gas-phase ligand exchange between MoH(O)2F and SiH4 to form MoH2(O)2 and SiH3F was studied in ωB97M-V//ωB97X-D3(BJ) (remark: not checked against measurements), where its enthalpy change of the reaction at 298 K equals 25.8 kJ mol⁻¹, its Gibbs free energy of reaction at 100 °C and 1 bar equals 23.5 kJ mol⁻¹, its Gibbs free energy of reaction at 200 °C and 1 bar equals 23.0 kJ mol⁻¹, its Gibbs free energy of reaction at 300 °C and 1 bar equals 22.5 kJ mol⁻¹ and its Gibbs free energy of reaction at 400 °C and 1 bar equals 22.1 kJ mol⁻¹. the homogeneous gas reaction Ga(C2H5)3 + O → Ga(C2H4)(C2H5)2 + OH (abstraction by O) was studied in PW6B95-D3(BJ)//ωB97X-D3(BJ), where its enthalpy change of the reaction at 298 K equals -64.0 kJ mol⁻¹. the gas-phase ligand exchange GeCl2(CH3)2 + Al(CH3)3 → GeCl(CH3)3 + Al(CH3)2Cl was studied in r²SCAN-D4//ωB97X-D3(BJ) (remark: not checked against measurements), where its enthalpy change of the reaction at 298 K equals -83.1 kJ mol⁻¹. Within ωB97M-V//ωB97X-D3(BJ), the gas-phase reaction Ru(C2H5)Cp(CO)2 + Si(NH2)(OSiH3)3 → Ru(NH2)Cp(CO)2 + Si(OSiH3)3(CH2CH3) (second reactant: a molecular model of an amino group on oxide; surface modeled: silicon oxynitride) (remark: not checked against measurements) is found to have an enthalpy change of the reaction at 298 K of 91.6 kJ mol⁻¹, a Gibbs free energy of reaction at 100 °C and 1 bar of 89.2 kJ mol⁻¹, a Gibbs free energy of reaction at 200 °C and 1 bar of 88.9 kJ mol⁻¹, a Gibbs free energy of reaction at 300 °C and 1 bar of 88.7 kJ mol⁻¹ and a Gibbs free energy of reaction at 400 °C and 1 bar of 88.6 kJ mol⁻¹. the gas-phase ligand exchange MoCl5 + Al(C2H5)3 → Mo(C2H5)Cl4 + Al(C2H5)2Cl was studied in PBE0-D3(BJ)//ωB97X-D3(BJ) (remark: not checked against measurements), where its enthalpy change of the reaction at 298 K equals -113.5 kJ mol⁻¹. the gas-phase protolysis Cu(P(CH3)3)(acac) + HI → Cu(P(CH3)3)I + Hacac (Hacac: acetylacetone (enol), acac: acetylacetonate) was studied in ωB97M-V//ωB97X-D3(BJ) (remark: this method missed its lab check on transition metals' reaction enthalpies), where its enthalpy change of the reaction at 298 K equals -75.1 kJ mol⁻¹, its Gibbs free energy of reaction at 100 °C and 1 bar equals -81.3 kJ mol⁻¹, its Gibbs free energy of reaction at 200 °C and 1 bar equals -83.2 kJ mol⁻¹, its Gibbs free energy of reaction at 300 °C and 1 bar equals -85.0 kJ mol⁻¹ and its Gibbs free energy of reaction at 400 °C and 1 bar equals -86.7 kJ mol⁻¹. gas-phase ligand exchange between HfH3F and AlH3 to form HfH4 and AlH2F was studied in CCSD(T)//ωB97X-D3(BJ) (remark: not checked against measurements), where its enthalpy change of the reaction at 298 K equals 65.7 kJ mol⁻¹. Within PW6B95-D3(BJ)//ωB97X-D3(BJ), the reaction of RhF6 with HCOOH to form Rh(HCOO)F5 and HF in the gas phase (remark: the same calculation in ωB97M-V missed its lab check on transition metals' reaction enthalpies; a species has a lower, rearranged form) is found to have an enthalpy change of the reaction at 298 K of -73.9 kJ mol⁻¹. Within r²SCAN-D4//ωB97X-D3(BJ), the gas-phase ligand exchange MoF5 + SiH2Cl2 → MoHF4 + SiHCl2F (remark: not checked against measurements) is found to have an enthalpy change of the reaction at 298 K of -43.4 kJ mol⁻¹. the protolysis of Ru(Et)Cp(CO)2 with CH3SH in the gas phase, yielding Ru(C2H5)(CH3S)(CO)2 + CpH was studied in r²SCAN-D4//ωB97X-D3(BJ) (remark: the same calculation in ωB97M-V missed its lab check on transition metals' reaction enthalpies), where its enthalpy change of the reaction at 298 K equals 115.2 kJ mol⁻¹. Within ωB97M-V//ωB97X-D3(BJ), the insertion NbF5(g) + SiHCl(g) → Nb(SiHClF)F4(g) (remark: this method missed its lab check on transition metals' reaction enthalpies) is found to have an enthalpy change of the reaction at 298 K of -155.9 kJ mol⁻¹, a Gibbs free energy of reaction at 100 °C and 1 bar of -99.4 kJ mol⁻¹, a Gibbs free energy of reaction at 200 °C and 1 bar of -83.5 kJ mol⁻¹, a Gibbs free energy of reaction at 300 °C and 1 bar of -67.6 kJ mol⁻¹ and a Gibbs free energy of reaction at 400 °C and 1 bar of -51.8 kJ mol⁻¹. the reaction of Ru(CH3O)F4 with CH3OH to form Ru(CH3O)2F3 and HF in the gas phase was studied in CCSD(T)//ωB97X-D3(BJ) (remark: the same calculation in ωB97M-V missed its lab check on transition metals' reaction enthalpies; a ground state's spin is unsure), where its enthalpy change of the reaction at 298 K equals -34.9 kJ mol⁻¹. the reaction of HfCl2F2 with HF to form HfClF3 and HCl in the gas phase was studied in r²SCAN-D4//ωB97X-D3(BJ) (remark: the same calculation in ωB97M-V missed its lab check on transition metals' reaction enthalpies), where its enthalpy change of the reaction at 298 K equals -25.1 kJ mol⁻¹. the gas-phase ligand exchange Sn(CH3)4 + SiH3N(CH3)2 → Sn(N(CH3)2)(CH3)3 + SiH3CH3 was studied in PW6B95-D3(BJ)//ωB97X-D3(BJ) (remark: not checked against measurements), where its enthalpy change of the reaction at 298 K equals 31.2 kJ mol⁻¹. Within PW6B95-D3(BJ)//ωB97X-D3(BJ), the gas-phase abstraction Cu(dmap)2 + H → Cu(CH3N(CH3)CH2CH(CH2)O)(dmap) + H2 (dmap: 1-dimethylamino-2-propoxide) (remark: the same calculation in ωB97M-V missed its lab check on transition metals' reaction enthalpies; a species has a lower, rearranged form) is found to have an enthalpy change of the reaction at 298 K of -21.7 kJ mol⁻¹. gas-phase ligand exchange between NbH3F2 and SiH4 to form NbH4F and SiH3F was studied in PBE0-D3(BJ)//ωB97X-D3(BJ) (remark: not checked against measurements), where its enthalpy change of the reaction at 298 K equals 111.0 kJ mol⁻¹. the gas-phase abstraction SiH(N(CH3)2)3 + H → SiH(N(CH2)(CH3))(N(CH3)2)2 + H2 was studied in PW6B95-D3(BJ)//ωB97X-D3(BJ), where its enthalpy change of the reaction at 298 K equals -57.5 kJ mol⁻¹. the reaction of SiBr2(OCH3)2 with CH3OH to form SiBr(OCH3)3 and HBr in the gas phase was studied in PW6B95-D3(BJ)//ωB97X-D3(BJ), where its enthalpy change of the reaction at 298 K equals -27.0 kJ mol⁻¹. Within CCSD(T)//PBE0-D3(BJ), the gas-phase reaction CH3C(CH3)NCHCH2 → CH3C(CH3)N + CH2CH (remark: not checked against measurements) is found to have a reaction enthalpy ΔrH at T = 298 K of 362.7 kJ mol⁻¹. the reaction of Al(CH3)I2 with HI to form AlI3 and CH4 in the gas phase was studied in ωB97M-V//ωB97X-D3(BJ), where its enthalpy change of the reaction at 298 K equals -127.9 kJ mol⁻¹, its Gibbs free energy of reaction at 100 °C and 1 bar equals -115.6 kJ mol⁻¹, its Gibbs free energy of reaction at 200 °C and 1 bar equals -112.1 kJ mol⁻¹, its Gibbs free energy of reaction at 300 °C and 1 bar equals -108.4 kJ mol⁻¹ and its Gibbs free energy of reaction at 400 °C and 1 bar equals -104.4 kJ mol⁻¹. Within PBE0-D3(BJ)//ωB97X-D3(BJ), gas-phase abstraction from Zn(CH3)2 by NH2 to form Zn(CH2)(CH3) and NH3 is found to have an enthalpy change of the reaction at 298 K of -27.2 kJ mol⁻¹. Within PBE0-D3(BJ)//ωB97X-D3(BJ), the gas-phase protolysis SiH2(CH3)(N(CH3)2) + H2 → SiH3N(CH3)2 + CH4 is found to have an enthalpy change of the reaction at 298 K of -10.8 kJ mol⁻¹. Within PW6B95-D3(BJ)//ωB97X-D3(BJ), gas-phase abstraction from SiH(CH3)3 by CH3 to form SiH(CH2)(CH3)2 and CH4 is found to have an enthalpy change of the reaction at 298 K of -17.7 kJ mol⁻¹. Within PW6B95-D3(BJ)//ωB97X-D3(BJ), the insertion RuF5(g) + SiF2(g) → Ru(SiF3)F4(g) (remark: the same calculation in ωB97M-V missed its lab check on transition metals' reaction enthalpies; a species has a lower, rearranged form) is found to have an enthalpy change of the reaction at 298 K of -408.9 kJ mol⁻¹. the reaction of ReCl5 with N2H4 to form Re(NH2NH)Cl4 and HCl in the gas phase was studied in PW6B95-D3(BJ)//ωB97X-D3(BJ) (remark: the same calculation in ωB97M-V missed its lab check on transition metals' reaction enthalpies; strong spin-orbit coupling is left out), where its enthalpy change of the reaction at 298 K equals -71.4 kJ mol⁻¹. the gas-phase ligand exchange SiH(N(CH3)2)3 + Al(CH3)3 → SiH(CH3)(N(CH3)2)2 + Al(N(CH3)2)(CH3)2 was studied in ωB97M-V//ωB97X-D3(BJ) (remark: not checked against measurements), where its enthalpy change of the reaction at 298 K equals -26.1 kJ mol⁻¹, its Gibbs free energy of reaction at 100 °C and 1 bar equals -29.3 kJ mol⁻¹, its Gibbs free energy of reaction at 200 °C and 1 bar equals -30.6 kJ mol⁻¹, its Gibbs free energy of reaction at 300 °C and 1 bar equals -31.9 kJ mol⁻¹ and its Gibbs free energy of reaction at 400 °C and 1 bar equals -33.3 kJ mol⁻¹. Within r²SCAN-D4//ωB97X-D3(BJ), the gas-phase silylation Cu(iPr-amd) + SiHCl3 → Cu(SiCl3) + HiPr-amd (HiPr-amd: N,N'-diisopropylacetamidine, iPr-amd: N,N'-diisopropylacetamidinate) (remark: not checked against measurements) is found to have an enthalpy change of the reaction at 298 K of -20.4 kJ mol⁻¹. the gas-phase protolysis Pt(CH3)(cod)Cl + HCl → Pt(cod)Cl2 + CH4 (cod: 1,5-cyclooctadiene) was studied in PW6B95-D3(BJ)//ωB97X-D3(BJ) (remark: the same calculation in ωB97M-V missed its lab check on transition metals' reaction enthalpies), where its enthalpy change of the reaction at 298 K equals -94.0 kJ mol⁻¹. Within PW6B95-D3(BJ)//ωB97X-D3(BJ), the gas-phase ligand exchange Nb(CH3O)5 + Zn(C2H5)2 → Nb(C2H5)(CH3O)4 + Zn(C2H5)(CH3O) (remark: not checked against measurements) is found to have an enthalpy change of the reaction at 298 K of 65.9 kJ mol⁻¹. Within ωB97M-V//ωB97X-D3(BJ), the reaction of Ga(C2H5)2Cl with HCl to form Ga(C2H5)Cl2 and C2H6 in the gas phase is found to have an enthalpy change of the reaction at 298 K of -128.9 kJ mol⁻¹, a Gibbs free energy of reaction at 100 °C and 1 bar of -133.2 kJ mol⁻¹, a Gibbs free energy of reaction at 200 °C and 1 bar of -134.4 kJ mol⁻¹, a Gibbs free energy of reaction at 300 °C and 1 bar of -135.4 kJ mol⁻¹ and a Gibbs free energy of reaction at 400 °C and 1 bar of -136.4 kJ mol⁻¹. the gas-phase oxidative addition Rh(C2H4)2(acac) + H2O → RhH(C2H4)2(acac)(OH) (acac: acetylacetonate) was studied in PBE0-D3(BJ)//ωB97X-D3(BJ) (remark: the same calculation in ωB97M-V missed its lab check on transition metals' reaction enthalpies), where its enthalpy change of the reaction at 298 K equals 102.3 kJ mol⁻¹. the gas-phase ligand exchange TaH3Cl2 + SiH4 → TaH4Cl + SiH3Cl was studied in PBE0-D3(BJ)//ωB97X-D3(BJ) (remark: not checked against measurements), where its enthalpy change of the reaction at 298 K equals 123.8 kJ mol⁻¹.